Calculated properties

HISS gives V_O near an interface of HfO2/SiO2/Si(001) (located 0.1 Å into the amorphous HfO2 film from interface 3, the second SiO2/HfO2 interface, bonded to 2 Hf atoms and 1 Si atoms) (remark: one site in one model; a lower structure may be missing; the same calculation in HSE06 missed its lab check) a trap energy E_T − E_V for the +2/0 transition, referenced to the Si valence band of 0.24 eV.